GGA-PBEsol run on CsBa in Pm-3m finished: ρ = 2.960 g cm⁻³, average nearest-neighbor distance = 4.618 Å, mean bond length at the Ba site for 8-fold coordination = 4.618 Å, mean bond length at the Cs site for 8-fold coordination = 4.618 Å
GGA-PBEsol run on Fe2CoNi5 in Pmmm, Al substituting for Fe, 1 in 8 finished: cell parameter a = 3.471 Å, b-axis lattice constant = 3.530 Å, length of lattice vector c = 6.936 Å, average distance from the dopant site to its 12 nearest neighbors = 2.490 Å, lattice volume change on a per-atom basis = 0.229 %
GGA-PBE run on tetragonal strontium hafnate in I4/mcm, tetragonal finished: ρ = 7.504 g cm⁻³, average nearest-neighbor distance = 2.194 Å, cell parameter a = 5.779 Å, length of lattice vector c = 8.325 Å, mean bond length at the Hf site for 6-fold coordination = 2.085 Å [experiment: SrHfO3 (perovskite): density 7.74 g/cm³ (from unit-cell volume)]
r²SCAN run on Al2 Ga4 N5 P1 in P3m1, trigonal, neutral gallium vacancy defect (site 3 of 4), 36-site supercell, all Δμ = 0 relative to the elemental phases (remark: doubtful: it includes the strain energy of another functional's geometry) finished: energy of formation = 0.0 eV
PET-OMat-S (machine-learned potential) run on Na6 Si1 Te1 in P-6m2, hexagonal, (11-20) slab, 8.0 Å slab finished: E_surf = 0.3 J m⁻²
GGA-PBEsol run on Al2 Au2 Pr1 in P4/nmm, tetragonal finished: formation enthalpy = -0.7 eV/atom
SCAN run on C3 Ge3 Si2 in R3m, rhombohedral finished: mixing enthalpy with respect to P-43m Si5C3 and P-43m Ge5C3 = 47.66 meV per atom
DFT-LDA run on Cu1 Ni1 Sb2 in P-3m1, trigonal, (11-20) slab, 8.1 Å slab finished: electronic density of states near the Fermi level (within about 0.2 eV) = 0.435 states/eV per atom